amorphous SiO2 with 4.1 OH/nm², band of the bend of OH bonded to Si (the lower in wavenumber of 2 such; 2 modes per cell) at the reacting site after the step O-H* + SiMe3(OMe) → O-SiMe2(OMe)* + CH4, 1.5 nm² supercell by PBEsol (remark: such values missed their lab check in r2SCAN+rVV10; one small patch, and a learned potential made the glass; the product may have lower forms) => intensity-weighted band center in the harmonic approximation 1109 cm⁻¹